Calculated properties

With transition-state theory on r2SCAN+rVV10, we obtain for the reaction Hf(NMe2)4 → C8H23HfN4* + H* (by C-H scission; Hf(NMe2)4 = tetrakis(dimethylamido)hafnium) at a full inhibitor layer of butanethiol (bound by BuSH → C4H9S* + ½ H2; 5.6 per nm²) on clean Cu(110) (1.08 nm² cell, gas at 10 Pa) (remark: not checked against measurements; a surface atom is drawn up, over an unknown barrier; from a constrained structure, not a true saddle; the final products' energy is unknown; the inhibitors move aside, over an unknown barrier; with estimated vibrations) a log10 of the net rate per site in s⁻¹ at 150 °C, ignoring competing reactions of -40.3, a log10 of the net rate per site in s⁻¹ at 250 °C, ignoring competing reactions of -33.6 and a log10 of the net rate per site in s⁻¹ at 350 °C, ignoring competing reactions of -29.1. Calculations on the reaction O-H* + Ru(EtCp)(dmpd) → O-Ru(EtCp)* + Hdmpd (Ru(EtCp)(dmpd) = (2,4-dimethylpentadienyl)(ethylcyclopentadienyl)ruthenium) on amorphous HfO2 with 6.7 OH per nm² (1.19 nm² cell, gas at 10 Pa) with transition-state theory on HSE06-D3(BJ)//r2SCAN+rVV10 (remark: r2SCAN+rVV10 missed its lab check on sticking probabilities; one patch of a glass that a learned potential made) yield a log10 of the net rate per site in s⁻¹ at 150 °C, ignoring competing reactions of -6.4, a log10 of the net rate per site in s⁻¹ at 250 °C, ignoring competing reactions of -3.0, a log10 of the net rate per site in s⁻¹ at 350 °C, ignoring competing reactions of -2.2 and a log10 of the net rate per site in s⁻¹ at 450 °C, ignoring competing reactions of -2.2. With transition-state theory on optB88-vdW//r2SCAN+rVV10, we obtain for the reaction O-H* + Hf(NMe2)4 → O-Hf(NMe2)3* + HNMe2 (Hf(NMe2)4 = tetrakis(dimethylamido)hafnium) at a full inhibitor layer of bis(dimethylamino)dimethylsilane (bound by SiMe2(NMe2)2 + 2 H* → SiC4H13N* + C2H7N; 2.0 per nm²), less one molecule per cell, on amorphous WO3 with 4.1 OH per nm² (a model of tungsten's native oxide) (1.46 nm² cell, gas at 10 Pa) (remark: not checked against measurements; from a constrained structure, not a true saddle; one patch of a glass that a learned potential made; the true top may be higher; with estimated vibrations) a log10 of the net rate per site in s⁻¹ at 150 °C, ignoring competing reactions of -4.2, a log10 of the net rate per site in s⁻¹ at 250 °C, ignoring competing reactions of -4.4 and a log10 of the net rate per site in s⁻¹ at 350 °C, ignoring competing reactions of -4.5. Calculations on the reaction HfCp(NMe2)3 → C11H22HfN3* + H* (by C-H scission; HfCp(NMe2)3 = (cyclopentadienyl)tris(dimethylamido)hafnium) at a full inhibitor layer of N,N-dimethylaniline (bound by PhNMe2 → C8H10N* + ½ H2; 2.0 per nm²), less one molecule per cell, on clean W(110) (1.48 nm² cell, gas at 10 Pa) with transition-state theory on rev-vdW-DF2//r2SCAN+rVV10 (remark: not checked against measurements; assumes that the H is carried off; with estimated vibrations) yield a log10 of the net rate per site in s⁻¹ at 150 °C, ignoring competing reactions of 4.1, a log10 of the net rate per site in s⁻¹ at 250 °C, ignoring competing reactions of 4.1 and a log10 of the net rate per site in s⁻¹ at 350 °C, ignoring competing reactions of 3.6. Calculations on the reaction OH* + CF3COOH → O2CCF3* + H2O on amorphous Al<sub>2</sub>O<sub>3</sub> film surface with an areal OH density of 7.2/nm² (1.11 nm² cell, gas at 10 Pa) with transition-state theory on r2SCAN+rVV10 (remark: this method missed its lab check on sticking probabilities; no saddle was found; one patch of a glass that a learned potential made; the slab has a lower form; with estimated vibrations) yield a log10 of the net rate per site in s⁻¹ at 150 °C, ignoring competing reactions of 2.2, a log10 of the net rate per site in s⁻¹ at 250 °C, ignoring competing reactions of 2.1, a log10 of the net rate per site in s⁻¹ at 350 °C, ignoring competing reactions of 2.0 and a log10 of the net rate per site in s⁻¹ at 450 °C, ignoring competing reactions of 2.0. Calculations on the reaction N-H* + MoO2Cl2 → N-MoO2Cl* + HCl at a full inhibitor layer of CF3C2H4SH (bound by CF3C2H4SH + NH2* → C3H4SF3* + NH3; 3.4 per nm²) on amorphous Si3N4 with 4.3 NH2 and 4.3 NH per nm² (1.16 nm² cell, gas at 10 Pa) with transition-state theory on optB88-vdW//r2SCAN+rVV10 (remark: not checked against measurements; an unconfirmed saddle; its edge-sharing tetrahedra may be unusually reactive; one patch of a glass that a learned potential made; the separated products may be too high; the slab has a lower form; with estimated vibrations) yield a log10 of the net rate per site in s⁻¹ at 250 °C, ignoring competing reactions of -9.7, a log10 of the net rate per site in s⁻¹ at 400 °C, ignoring competing reactions of -7.6 and a log10 of the net rate per site in s⁻¹ at 550 °C, ignoring competing reactions of -6.2. With transition-state theory on rev-vdW-DF2//r2SCAN+rVV10, we obtain for the reaction [C5H14NSi]* + Ti(NMe2)4 → NMe2* + [C5H14NSi]Ti(NMe2)3* (Ti(NMe2)4 = tetrakis(dimethylamido)titanium) at a full inhibitor layer of (dimethylamino)trimethylsilane (bound by SiMe3(NMe2) → SiC5H14N* + ½ H2; 1.9 per nm²) on bare Ru(0001) (1.57 nm² cell, gas at 10 Pa) (remark: not checked against measurements; from a constrained structure, not a true saddle; with estimated vibrations) a log10 of the net rate per site in s⁻¹ at 150 °C, ignoring competing reactions of -28.6, a log10 of the net rate per site in s⁻¹ at 250 °C, ignoring competing reactions of -24.5 and a log10 of the net rate per site in s⁻¹ at 350 °C, ignoring competing reactions of -22.0. With transition-state theory on r2SCAN+rVV10, we obtain for the reaction Ru(tmm)(CO)3 → Ru(CO)3* + tmm* (Ru(tmm)(CO)3 = tricarbonyl(trimethylenemethane)ruthenium) on disordered RuO2 layer on Ru(0001), with 3.8 OH per nm² (a model of ruthenium's native oxide) (1.57 nm² cell, gas at 10 Pa) (remark: this method missed its lab check on sticking probabilities; includes a change of the surface's moments; one patch of a glass that a learned potential made; the adsorbed molecule has a nearly broken bond; the product can fall back, so it assumes a further step that takes 1 s; with estimated vibrations) a log10 of the net rate per site in s⁻¹ at 150 °C, ignoring competing reactions of -11.6, a log10 of the net rate per site in s⁻¹ at 250 °C, ignoring competing reactions of -9.7, a log10 of the net rate per site in s⁻¹ at 350 °C, ignoring competing reactions of -9.4 and a log10 of the net rate per site in s⁻¹ at 450 °C, ignoring competing reactions of -10.0.